DFT results

Task: estimate the harmonic transition-state theory on RPBE//rev-vdW-DF2 result for the dissociation of adsorbed CH₂C(C)C(CH)CH₂ into adsorbed CH₂C(C)C(C)CH₂ and H on Ru(101̄5).
Answer: log10 of the forward rate constant in s⁻¹ (200 °C) 9.8, log10 of the forward rate constant in s⁻¹ (300 °C) 10.5, log10 of the forward rate constant in s⁻¹ (400 °C) 10.9 and log10 of the backward rate constant in s⁻¹ (300 °C, per site at unit coverages) 5.7

Q: What does harmonic transition-state theory on optB88-vdW//rev-vdW-DF2 give for C–H bond cleavage in adsorbed 1,3-cyclohexadiene to give cyclo[CH₂CHCHCHCHCH]* and H* on Mo(321) (chd: 1,3-cyclohexadiene) (remark: the same calculation in rev-vdW-DF2 missed its lab check on barriers)?
A: The log10 of the forward rate constant in s⁻¹ (200 °C) is 7.4, the log10 of the forward rate constant in s⁻¹ (300 °C) is 8.3, the log10 of the forward rate constant in s⁻¹ (400 °C) is 8.9, the log10 of the backward rate constant in s⁻¹ (300 °C, per site at unit coverages) is 3.6 and the log10 of the reaction probability per collision from the gas (300 °C) is 0.0.

Task: estimate the harmonic transition-state theory on r²SCAN+rVV10//rev-vdW-DF2 result for the dissociation of adsorbed CH₃OH into adsorbed CH₂OH and H on Cl-precovered Rh(111) (6.0 Cl atoms per nm²) (slab cell with a surface area of 1.01 nm²) (remark: the same calculation in rev-vdW-DF2 missed its lab check on clean surfaces' barriers; the slab's lower magnetic state isn't used).
Answer: log10 of the forward rate constant in s⁻¹ (200 °C) 5.1, log10 of the forward rate constant in s⁻¹ (300 °C) 6.3, log10 of the forward rate constant in s⁻¹ (400 °C) 7.2 and log10 of the backward rate constant in s⁻¹ (300 °C, per site at unit coverages) 7.5

Task: estimate the harmonic transition-state theory on r²SCAN+rVV10//rev-vdW-DF2 result for SiI₂CH₃* → CH₃* + SiI₂* on the Si-terminated C49-TiSi₂(021) surface (a < c < b) (remark: the same calculation in rev-vdW-DF2 missed its lab check on barriers; further bonds break past the saddle).
Answer: log10 of the forward rate constant in s⁻¹ (200 °C) -3.6, log10 of the forward rate constant in s⁻¹ (300 °C) -0.7 and log10 of the forward rate constant in s⁻¹ (400 °C) 1.3

Q: What does harmonic transition-state theory on r²SCAN+rVV10//rev-vdW-DF2 give for Si₂H₆* + F* → SiH₃SiH₂* + HF* over Ir(111) at an F precoverage of 7.8 per nm² (slab cell with a surface area of 1.03 nm²) (remark: the same calculation in rev-vdW-DF2 missed its lab check on clean surfaces' barriers; an adsorbed state may be short-lived; only a state on top of the layer, and a chemisorbed one may have been missed; it may split as it lands; only an estimate, as no saddle converged; may be too fast, as any rise to the separated fragments isn't counted; a reactant or product has no intact minimum)?
A: The log10 of the forward rate constant in s⁻¹ (200 °C, per site at unit coverages) is 13.0, the log10 of the forward rate constant in s⁻¹ (300 °C, per site at unit coverages) is 13.1 and the log10 of the forward rate constant in s⁻¹ (400 °C, per site at unit coverages) is 13.1.

Q: What does harmonic transition-state theory on RPBE//rev-vdW-DF2 give for the reaction Al(N(CH3)2)F2* → Al(N(CH3)2)F* + F* on Al/Ir-terminated IrAl(110)?
A: The log10 of the forward rate constant in s⁻¹ (200 °C) is 4.6, the log10 of the forward rate constant in s⁻¹ (300 °C) is 6.1, the log10 of the forward rate constant in s⁻¹ (400 °C) is 7.1, the log10 of the backward rate constant in s⁻¹ (300 °C, per site at unit coverages) is 10.2 and the log10 of the reaction probability per collision from the gas (300 °C) is -0.4.

Q: What does harmonic transition-state theory on r²SCAN+rVV10//rev-vdW-DF2 give for the dissociation of adsorbed SiCl₂SiCl₃ into adsorbed SiCl₃ and SiCl₂ on the Si-terminated (112) surface of tetragonal MoSi₂ (remark: the same calculation in rev-vdW-DF2 missed its lab check on barriers; only an estimate, as no saddle converged)?
A: The log10 of the forward rate constant in s⁻¹ (200 °C) is 5.2, the log10 of the forward rate constant in s⁻¹ (300 °C) is 6.4, the log10 of the forward rate constant in s⁻¹ (400 °C) is 7.3 and the log10 of the backward rate constant in s⁻¹ (300 °C, per site at unit coverages) is 1.5.

Q: What does harmonic transition-state theory on r²SCAN+rVV10//rev-vdW-DF2 give for the elementary step Mo(NH₂)Br₄* → Mo(HBr)(NH)Br₃* on β-Mo₂N(001) with Mo/N termination (remark: the same calculation in rev-vdW-DF2 missed its lab check on barriers; may include the slab's own magnetism)?
A: The log10 of the forward rate constant in s⁻¹ (200 °C) is -6.6, the log10 of the forward rate constant in s⁻¹ (300 °C) is -3.1 and the log10 of the forward rate constant in s⁻¹ (400 °C) is -0.6.

Q: What does harmonic transition-state theory on RPBE//rev-vdW-DF2 give for the reaction TaCl5* + AlH2* → TaCl4* + AlH2Cl* on Al-terminated Al3Ta(110)?
A: The log10 of the forward rate constant in s⁻¹ (200 °C, per site at unit coverages) is 11.0, the log10 of the forward rate constant in s⁻¹ (300 °C, per site at unit coverages) is 11.3 and the log10 of the forward rate constant in s⁻¹ (400 °C, per site at unit coverages) is 11.4.

Q: What does harmonic transition-state theory on r²SCAN+rVV10//rev-vdW-DF2 give for I loss from cyclic CH(SiI)CHCHCHCH* to cyclic CH(Si)CHCHCHCH* and adsorbed I on Si-terminated TaSi₂(101̄2) (remark: the same calculation in rev-vdW-DF2 missed its lab check on barriers; the barrier may be too low, as DFT didn't follow the whole path)?
A: The log10 of the forward rate constant in s⁻¹ (200 °C) is 11.6, the log10 of the forward rate constant in s⁻¹ (300 °C) is 11.7 and the log10 of the forward rate constant in s⁻¹ (400 °C) is 11.8.

Task: estimate the harmonic transition-state theory on optB88-vdW//rev-vdW-DF2 result for AlH₃(N(CH₃)₃)* → AlH₃* + N(CH₃)₃* on the Co(0001) surface (remark: the same calculation in rev-vdW-DF2 missed its lab check on barriers; it probably has a faster way to split; no saddle, and the path may rise further).
Answer: log10 of the forward rate constant in s⁻¹ (200 °C) -2.3, log10 of the forward rate constant in s⁻¹ (300 °C) 0.5, log10 of the forward rate constant in s⁻¹ (400 °C) 2.5, log10 of the backward rate constant in s⁻¹ (300 °C, per site at unit coverages) 7.4 and log10 of the reaction probability per collision from the gas (300 °C) 0.0